Simulation summary

| formula | symmetry | system | method | remark | result |
|---|---|---|---|---|---|
| Pca2₁ HfO2 with 3.12% Ca on cation sites, compensated by vacancies on 1.56% of O sites | - | single-domain (111) epitaxial film at 0% in-plane biaxial strain, single Hf31CaO63 SQS, 1 ∥ long axis, 3 ∥ polarization defined relative to the fluorite phase | r²SCAN | not checked against measurements | elastic stiffness constant C44 91 GPa; elastic stiffness constant C55 84 GPa; elastic stiffness constant C66 123 GPa |
| Zr | P6_3/mmc, No. 194 | growth-type intrinsic stacking fault (I1) on (0001), ε_zz = +3% (z ∥ plane normal), enthalpy at the corresponding fixed σ_zz | r²SCAN | not checked against measurements | planar fault energy 159 mJ/m² |
| GaN(1-100)–Si3N4 interface structure | - | model's 14 N atoms bonded to two Si and one Ga in the amorphous Si3N4 in a stack | PBEsol on HSE06 geometries | atoms' shifts narrowly missed their lab check; one small model of the interface; includes this model's interface dipole | site-averaged N 1s XPS binding energy shift from the mean peak position inside the GaN (initial-state approximation) -1.31 eV; minimum N 1s binding-energy shift in the initial-state approximation, referenced to the mean line inside the GaN -1.79 eV; max ΔBE(N 1s), initial state only, vs. the mean line inside the GaN -0.55 eV |
| β-Si3N4 | P63/m | C on Si's site next to O on N's site, charge 0, spin 1/2, on the N site with 3 Si at a mean 1.73 Å, about Cs symmetry, nucleus: N with 1 C at 1.44 Å and 2 Si at 1.77 Å, 1.44 Å from the atom with the most spin | DD-PBE0 on HSE06 geometries | the sign means little, as η is near 1 | ¹⁴N nuclear quadrupole coupling constant -3.01 MHz |
| amorphous oxide of Ga and Zn in the atomic ratio 1:1 | - | Ga atom (bonded to 5 O; 2.44 Å from the defect) at interstitial H (charge -1; as H on metal; nearest metals Zn at 1.6 Å, Ga at 2.2 Å, Ga at 2.4 Å, Ga at 2.9 Å and Ga at 3.0 Å) | r²SCAN | not checked against measurements; a learned potential made the glass; usually not the lowest form at this charge; without the cell's charged background, about 0.2 eV higher per unit of positive charge; with the core hole its sign may differ | Ga 1s XPS binding energy shift (initial-state approximation) referenced to the mean of all Ga sites in the defect-free film 0.28 eV; Ga 1s binding energy shift without final-state effects, relative to the same atom in the absence of the defect 0.01 eV |
| CoSi2 | Fm-3m, No. 225 | freestanding 3.07-nm-thick (111)-oriented thin film, 30-atomic-layer slab, Si-terminated on both sides, unrelaxed spacing of 0.77 Å to the subsurface Co layer, ordered O adlayer (8.2 atoms/nm²) on the top surface, T = 300 K, transport along [10-1], projected onto atomic spheres | r²SCAN | - | layer-resolved ballistic conductance fraction (layer 30 from the top, Si plane) 1.8 % |
| B/P co-doped amorphous silica (3 B and 2 P per 14 Si, Si28B6P4O75 supercell) | - | reaction Si-O + NH3 → Si-NH2 + H-O of one molecule with one Si-O bond, r(Si–O) = 1.66 Å, θ(Si–O–P) = 123°, one bond selected for low E_TS, attacked Si CN = 4 (O), leaving O CN = 1 (P) + 1 (Si) | PBE0-D3(BJ) on r2SCAN+rVV10 geometries | the same calculation in r2SCAN+rVV10 missed its lab check on reaction energies; the glass is a bond-switching model; other bonds change too; includes a lasting rearrangement of the glass | ΔE_r with respect to the isolated gas molecule and the empty glass host (exothermic if < 0) -0.04 eV |
| Al(CH3)F* → Al(CH3)* + F* on Rh(111) | - | - | RPBE//rev-vdW-DF2 | - | activation barrier relative to the adsorbed reactant 1.30 eV |
| the reaction BHN(C(CH3)(NCH(CH3)2))(CH(CH3)2)* → BN(C(CH3)(NCH(CH3)2))(CH(CH3)2)* + H* on Cu(111) | - | - | harmonic transition-state theory on r2SCAN+rVV10//rev-vdW-DF2 | the same calculation in rev-vdW-DF2 missed its lab check on barriers | decadic logarithm of the forward rate coefficient in s⁻¹ at 200 °C 11.1; decadic logarithm of the forward rate coefficient in s⁻¹ at 300 °C 11.5; decadic logarithm of the forward rate coefficient in s⁻¹ at 400 °C 11.8; log₁₀(k_−1/s⁻¹), reverse step, per site with θ = 1 for each reacting adsorbate, T = 300 °C 9.6 |
| amorphous SiO2 film surface with an areal OH density of 4.1/nm² | - | reaction O-H* + MoCp2H2 → O-MoH(C5H5)2* + H2 (MoCp2H2 = bis(cyclopentadienyl)dihydridomolybdenum) at a full inhibitor layer of (dimethylamino)trimethylsilane (bound by SiMe3(NMe2) + H* → SiC3H9* + C2H7N; 2.8 per nm²), in-plane cell area 1.45 nm² | rev-vdW-DF2//r2SCAN+rVV10 | not checked against measurements; one patch of a glass that a learned potential made; the slab has a lower form | reaction energy with the products still adsorbed, referenced to the separated reactants 1.91 eV; reaction energy from the separated reactants to the separated products 1.71 eV |
| non-crystalline In–Ga–Zn oxide with [In]:[Ga]:[Zn] = 1:3:2 | - | O atom (bonded to 1 In and 2 Ga at 1.85 to 2.08 Å), defect-free, melt-quenched sample 2 | HSE06 on r2SCAN geometries | such values missed their lab check; a learned potential made the glass | C_Q(¹⁷O) 5.15 MHz |
| the reaction TiF4* + AlH3* → AlH3F* + TiF3* on Al-terminated γ-TiAl(110) | - | - | harmonic transition-state theory on r2SCAN+rVV10//rev-vdW-DF2 | the same calculation in rev-vdW-DF2 missed its lab check on barriers; the slab's lower magnetic state isn't used | common logarithm of the rate constant of the forward reaction in s⁻¹ per site, at 200 °C and unit coverages 6.9; common logarithm of the rate constant of the forward reaction in s⁻¹ per site, at 300 °C and unit coverages 8.0; common logarithm of the rate constant of the forward reaction in s⁻¹ per site, at 400 °C and unit coverages 8.8 |
| amorphous In-Zn oxide (In:Zn = 1:1) | - | O atom (bonded to 4 Zn; 3.16 Å from the defect) at interstitial H (charge -1; as H on metal; nearest metals In at 1.8 Å, Zn at 2.3 Å, Zn at 2.7 Å, Zn at 2.9 Å and Zn at 3.0 Å) | HSE06 on r2SCAN geometries | such values missed their lab check; a learned potential made the glass; usually not the lowest form at this charge; includes a lasting rearrangement of the glass | C_Q(¹⁷O) -1.89 MHz |
| gas-phase electron-impact dissociative ionization H2CN + e⁻ → N⁺ + CH2 + 2e⁻ | - | parent molecule: methaniminyl radical | ωB97M-V//ωB97X-D3(BJ) | not checked against measurements | thermodynamic threshold energy at 0 K 21.03 eV |
| Ta2N | P-31m, No. 162 | F interstitial defect (F_i), F absorbed from F2 gas into its preferred site, coordinated to 4 Ta and 3 N | r2SCAN+rVV10 on rescaled r2SCAN geometries | not checked against measurements | dissolution energy neglecting zero-point vibrations -0.53 eV; E_sol incl. r2SCAN ZPE -0.47 eV |
| adsorbate-free hexagonal La2O3(0001) | - | C atom (in C2H6N; bonded to 3 H and N, and to La of the surface) of the adsorbed product of the step SiMe3(NMe2) → SiMe3* + NMe2*, adsorbate coverage of 0.83 per nm² | r2SCAN on r2SCAN+rVV10 geometries | the product may have lower forms | ground-state Bader charge of C 0.37 e |